Calculated properties

amorphous HfO₂ bearing 6.7 fluorine atoms per square nanometer, Cl atom (bonded to Hf, and to Hf of the surface) of intact adsorbed HfCl4, adsorbed at a surface density of 0.84 × 10¹⁴ per cm² / r2SCAN on r2SCAN+rVV10 geometries (remark: one small patch, and a learned potential made the glass; the surface is metastable, as it has a lower form; a bond of the surface opens) / ground-state partial charge on Cl from Bader analysis: -0.67 e / q_Bader(Cl) with the core hole (hole charge included): 0.04 e / adsorbate's uptake of Bader electrons in response to core ionisation (overstates the charge transfer): 0.16